Computed values

r2SCAN+rVV10 predicts that 2H-stacked MoS2 (P63/mmc) in which fluorine substitutes for 2.08% of the sulfur atoms (impurity density 7.7×10²⁰ cm⁻³) (bulk layered crystal, periodic array of neutral dopants, at the undoped r2SCAN+rVV10 lattice, a competing form, site symmetry 3m) (remark: not checked against measurements) has an energy relative to the preferred form with site symmetry m of 0.22 eV, a mean nearest-neighbor distance of F of 2.261 Å, a displacement of F from the lattice site of 0.25 Å and a magnetic moment per dopant of 0.94 μB.
r²SCAN gives Pmc21 MgZnO2 doped with 1.3×10^21 cm^-3 Sb on Zn sites (6.25% substitution) (ordered alloy, periodic array of neutral dopants, at the undoped r2SCAN lattice, second-lowest competing form, site symmetry m) (remark: not checked against measurements) an energy relative to the preferred form with site symmetry m of 0.08 eV, a mean nearest-neighbor distance of Sb of 2.234 Å, a shortest nearest-neighbor distance of Sb of 2.174 Å, a longest nearest-neighbor distance of Sb of 2.265 Å, a displacement of Sb from the lattice site of 0.31 Å and a magnetic moment per dopant of 0.96 μB.
r²SCAN gives 4H-SiC (P63mc) with a substitutional V concentration of 1.3×10²¹/cm³ (2.78% of Si lattice sites) (periodic array of neutral dopants, site beside 4 C (quasi-cubic), at the undoped r2SCAN lattice, second-lowest competing form, moved to the site beside 4 C (hexagonal), site symmetry 3m) (remark: not checked against measurements) an energy relative to the preferred form with site symmetry m of 0.13 eV, a mean nearest-neighbor distance of V of 1.961 Å, a shortest nearest-neighbor distance of V of 1.960 Å, a longest nearest-neighbor distance of V of 1.964 Å, a displacement of V from the lattice site of 0.01 Å and a magnetic moment per dopant of 1 μB.